Simulation summary

Q: What does r2SCAN+rVV10 give for ordered Mg0.8Hg0.2S in No. 36?
A: The net spin moment is 0.00 μB per atom.

Q: What does a hydrogen-like model (on r2SCAN's band mass) give for H at an interstitial site (H_i) in stannite Cu2HgSnTe4 (remark: a hydrogen-like estimate)?
A: The donor level below the CBM (HSE06) is 0.01 eV and the deepest defect level from the nearest band edge (HSE06) is 0.01 eV.

Q: What does DFT (r2SCAN) give for a dilute Tc solute in ScZr6N8 in No. 225?
A: The solution enthalpy ΔH_sol of technetium is 0.50 eV, the heat of solution of technetium at its solubility limit is 0.50 eV and the Tc solute misfit volume ΔV is -1.8 Å^3.

Q: What does r2SCAN, intrinsic part, bands filled at 300 K give for InGeTe in R-3m?
A: The intrinsic spin Hall conductivity calculated with r²SCAN is 28 ħ/e S/cm and the r²SCAN intrinsic SHC for a spin current polarized along its flow direction is 38 ħ/e S/cm.

Q: What does r2SCAN+rVV10 give for Hf3ZrO8 in P1?
A: The volume is 11.1 Å³/atom.

Q: What does DFT (r2SCAN) give for SrTiSi2O7 in No. 63?
A: The ε_∞ (r2SCAN) is 3.08.

Task: estimate the DFT (r2SCAN) result for the (112) facet of Hf3Pb in No. 139.
Answer: surface formation energy 1.42 J m⁻²

Task: estimate the DFT (r2SCAN) result for PdCu5Ga2 in No. 115.
Answer: net spin moment 0.00 μB per atom

Task: estimate the DFT (r2SCAN) result for Zr6N5 in No. 12.
Answer: electron-phonon resistivity at 300 K 42.5 uOhm cm

Q: What does hybrid DFT (HSE06) give for Ca16N8ClF7 in No. 2?
A: The net spin moment is 0.00 μB per atom.

Q: What does DFT (r2SCAN) give for Cl at an interstitial site (Cl_i) in Ba4Ta2O9 in No. 176?
A: The single-atom chlorine binding energy in the host is -0.32 eV, the relaxation volume of one Cl interstitial is 16.8 Å^3 and the Cl-induced change in net cell magnetic moment (one atom added) is 1 μ_B.

Task: estimate the r2SCAN+rVV10 result for zinc-blende AlP in No. 216 (no spin).
Answer: calculated density 2.35 g cm⁻³ and cohesive energy 4.37 eV/atom
Experimentally, AlP (F-43m) has a density of 2.42 g/cm³ and a cohesive energy of 193 kcal/mol (four-coordinate structure).

Q: What does DFT (r2SCAN) give for Ce2Ni21B6 in No. 225?
A: The net spin moment is 0.00 μB per atom.

Task: estimate the r2SCAN+rVV10 result for Bi2Sb2S3 in No. 166.
Answer: net spin moment 0.00 μB per atom

Q: What does r2SCAN+rVV10 give for InVO4 in No. 82?
A: The formation energy per atom is -2.10 eV/atom.

Task: estimate the r2SCAN+D4 result for the (20-3) facet of Bi3SbTe6 in No. 11 (remark: may be polar).
Answer: surface formation energy 0.23 J m⁻²

Task: estimate the hybrid DFT (HSE06) result for GaNbO4 in No. 12.
Answer: net spin moment 0.00 μB per atom

Q: What does r2SCAN+U give for MnVO4 in No. 74?
A: The bulk modulus B is 129 GPa.

Task: estimate the r2SCAN+rVV10 result for In7GaP8 in F-43m.
Answer: bulk modulus B 72 GPa

Q: What does DFT (r2SCAN) give for Ce2(CN2)3 in C2/m?
A: The volume is 14.5 Å³/atom.

Task: estimate the DFT (r2SCAN) result for CuAu6In2 in P42/mnm.
Answer: volume 17.6 Å³/atom

Q: What does DFT (r2SCAN) give for Zr3ZnGa3 in No. 63?
A: The volume is 18.4 Å³/atom.

Task: estimate the DFT (r2SCAN) result for the (102) facet of Ba2AgInO4 in No. 123.
Answer: surface formation energy 0.87 J m⁻²

Q: What does DFT (r2SCAN) give for HfZr2N4 in No. 63?
A: The net spin moment is 0.00 μB per atom.